Calculated properties

Calculations on amorphous Zr0.55Al0.27Ni0.18 with r2SCAN (remark: a learned potential made the glass) yield a 300 K resistivity by the Kubo-Greenwood (KG) method of 188 uOhm cm.